According to PBEsol+DMFT, a (100)-oriented FeCo8 surface [I4/mmm, no. 139] (slab thickness = 3.7 Å) has a largest long-lived d-shell local moment in the paramagnetic state of 1.814 μ_B, a maximum instantaneous local moment of a d shell of 2.378 μ_B and a quasi-particle mass in units of the bare band mass of 3.224.

According to PBEsol+DMFT, the point defect Ni_{Hf} in rock-salt HfN (site fraction 1/16) has a largest long-lived d-shell local moment in the paramagnetic state of 0.000 μ_B and a maximum instantaneous local moment of a d shell of 0.643 μ_B.

At the PBEsol+DMFT level, the point defect H_{i}⁰ in MnCr2GeS6 [R3, no. 146] (30-site supercell) shows a largest long-lived d-shell local moment in the paramagnetic state of 4.615 μ_B and a maximum instantaneous local moment of a d shell of 4.659 μ_B.

According to PBEsol+DMFT, a neutral Ti vacancy (next to 3 C and 3 N) in Ti3Cr2C2N3 [R-3m] (40-atom cell) has a largest long-lived d-shell local moment in the paramagnetic state of 2.411 μ_B and a maximum instantaneous local moment of a d shell of 2.839 μ_B.

According to PBEsol+DMFT, La4CuPdSn8 [Cm, no. 8] has a largest long-lived d-shell local moment in the paramagnetic state of 0.025 μ_B, a maximum instantaneous local moment of a d shell of 0.706 μ_B and a quasi-particle mass in units of the bare band mass of 1.002.

At the PBEsol+DMFT level, Fe2Ir2Mn2AlGa [P-4m2, no. 115] shows a largest long-lived d-shell local moment in the paramagnetic state of 2.718 μ_B and a maximum instantaneous local moment of a d shell of 3.125 μ_B.

At the PBEsol+DMFT level, Fe5Ir6Ga [C2/m, no. 12] (remark: not the ground state) shows a largest long-lived d-shell local moment in the paramagnetic state of 1.663 μ_B, a maximum instantaneous local moment of a d shell of 2.313 μ_B and a quasi-particle mass in units of the bare band mass of 2.360.

At the PBEsol+DMFT level, B2 SmRh shows a largest long-lived d-shell local moment in the paramagnetic state of 0.083 μ_B, a maximum instantaneous local moment of a d shell of 1.199 μ_B and a quasi-particle mass in units of the bare band mass of 1.105.

According to PBEsol+DMFT, the point defect C_{N} in γ′-Co4N (site fraction 1/8) has a largest long-lived d-shell local moment in the paramagnetic state of 1.727 μ_B and a maximum instantaneous local moment of a d shell of 1.918 μ_B.

According to PBEsol+DMFT, the point defect V_{O}⁰ (site 1 of 4) in sigma-Ni2P2O7 (44-site supercell) (remark: not the ground state) has a largest long-lived d-shell local moment in the paramagnetic state of 1.904 μ_B and a maximum instantaneous local moment of a d shell of 1.930 μ_B.

According to PBEsol+DMFT, Y4RuIr2 [R-3m, no. 166] has a largest long-lived d-shell local moment in the paramagnetic state of 0.070 μ_B, a maximum instantaneous local moment of a d shell of 1.444 μ_B and a quasi-particle mass in units of the bare band mass of 1.034.

At the PBEsol+DMFT level, LaMoN2 [P4/mmm, no. 123] shows a largest long-lived d-shell local moment in the paramagnetic state of 0.178 μ_B, a maximum instantaneous local moment of a d shell of 1.736 μ_B and a quasi-particle mass in units of the bare band mass of 1.154.

At the PBEsol+DMFT level, RuRhCoAl [P3m1, no. 156] shows a largest long-lived d-shell local moment in the paramagnetic state of 1.128 μ_B, a maximum instantaneous local moment of a d shell of 1.780 μ_B and a quasi-particle mass in units of the bare band mass of 2.161.

According to PBEsol+DMFT, a (110)-oriented inverse Heusler Mn2FeGa surface [F-43m, no. 216] (slab thickness = 4.0 Å) has a largest long-lived d-shell local moment in the paramagnetic state of 3.406 μ_B and a maximum instantaneous local moment of a d shell of 3.599 μ_B.

According to PBEsol+DMFT, Mn2Pt9Sn [P4/mmm] has a largest long-lived d-shell local moment in the paramagnetic state of 3.958 μ_B and a maximum instantaneous local moment of a d shell of 4.059 μ_B.

At the PBEsol+DMFT level, a (001)-oriented Co2Ag2Cu surface [C2/m, no. 12] (slab thickness = 11.0 Å) shows a largest long-lived d-shell local moment in the paramagnetic state of 1.359 μ_B, a maximum instantaneous local moment of a d shell of 1.764 μ_B and a quasi-particle mass in units of the bare band mass of 3.854.

According to PBEsol+DMFT, a (10-10)-oriented La3FeAl3Si2 surface [P-62m, no. 189] (slab thickness = 6.1 Å) has a largest long-lived d-shell local moment in the paramagnetic state of 1.797 μ_B, a maximum instantaneous local moment of a d shell of 2.310 μ_B and a quasi-particle mass in units of the bare band mass of 2.867.

According to PBEsol+DMFT, Hf2TiN2O3 [Amm2, no. 38] has a largest long-lived d-shell local moment in the paramagnetic state of 0.015 μ_B and a maximum instantaneous local moment of a d shell of 1.242 μ_B.

At the PBEsol+DMFT level, MnFe [P-6m2, no. 187] shows a largest long-lived d-shell local moment in the paramagnetic state of 0.354 μ_B, a maximum instantaneous local moment of a d shell of 2.054 μ_B and a quasi-particle mass in units of the bare band mass of 1.485.

At the PBEsol+DMFT level, HfNbCrN3 [C2/m, no. 12] (remark: not the ground state) shows a largest long-lived d-shell local moment in the paramagnetic state of 2.220 μ_B and a maximum instantaneous local moment of a d shell of 2.683 μ_B.

According to PBEsol+DMFT, Hf2Ta3V2C7 [R3m, no. 160] has a largest long-lived d-shell local moment in the paramagnetic state of 0.229 μ_B and a maximum instantaneous local moment of a d shell of 1.780 μ_B.

According to PBEsol+DMFT, O3-type NaTiS2 has a largest long-lived d-shell local moment in the paramagnetic state of 0.405 μ_B and a maximum instantaneous local moment of a d shell of 1.540 μ_B.

According to PBEsol+DMFT, the point defect V_{Mg}⁰ (next to 12 Mg) in Mg14MnBi [P-6m2, no. 187] (32-site supercell) has a largest long-lived d-shell local moment in the paramagnetic state of 3.590 μ_B and a maximum instantaneous local moment of a d shell of 3.683 μ_B.

At the PBEsol+DMFT level, NaNiAsO4 [R-3, no. 148] shows a largest long-lived d-shell local moment in the paramagnetic state of 1.869 μ_B and a maximum instantaneous local moment of a d shell of 1.905 μ_B.

At the PBEsol+DMFT level, TiCr3Te8 [R-3m, no. 166] shows a largest long-lived d-shell local moment in the paramagnetic state of 3.123 μ_B and a maximum instantaneous local moment of a d shell of 3.389 μ_B.

According to PBEsol+DMFT, a (100)-oriented LaFe2AlO6 surface [Imm2, no. 44] (slab thickness = 11.1 Å) has a largest long-lived d-shell local moment in the paramagnetic state of 4.691 μ_B and a maximum instantaneous local moment of a d shell of 4.720 μ_B.

According to PBEsol+DMFT, the point defect Ga_{In} in Y3Co3In [Cmcm, no. 63] (site fraction 1/6) has a largest long-lived d-shell local moment in the paramagnetic state of 0.425 μ_B and a maximum instantaneous local moment of a d shell of 1.488 μ_B.

At the PBEsol+DMFT level, the (11-20) surface of HNiOCl [P63mc] (8.3 Å film) shows a largest long-lived d-shell local moment in the paramagnetic state of 1.886 μ_B and a maximum instantaneous local moment of a d shell of 1.916 μ_B.

At the PBEsol+DMFT level, the (100) surface of BaAgVTe3 [P21/m] (7.8 Å film) shows a largest long-lived d-shell local moment in the paramagnetic state of 2.459 μ_B and a maximum instantaneous local moment of a d shell of 2.783 μ_B.

At the PBEsol+DMFT level, a (010)-oriented Ti3S surface [Cmcm, no. 63] (slab thickness = 9.2 Å) shows a largest long-lived d-shell local moment in the paramagnetic state of 0.383 μ_B, a maximum instantaneous local moment of a d shell of 1.694 μ_B and a quasi-particle mass in units of the bare band mass of 1.274.

According to PBEsol+DMFT, NbTi2Sn2S10 [C2/m, no. 12] has a largest long-lived d-shell local moment in the paramagnetic state of 0.140 μ_B, a maximum instantaneous local moment of a d shell of 1.653 μ_B and a quasi-particle mass in units of the bare band mass of 1.077.

According to PBEsol+DMFT, Ti2VO6 [Pnnm, no. 58] has a largest long-lived d-shell local moment in the paramagnetic state of 0.964 μ_B and a maximum instantaneous local moment of a d shell of 1.550 μ_B.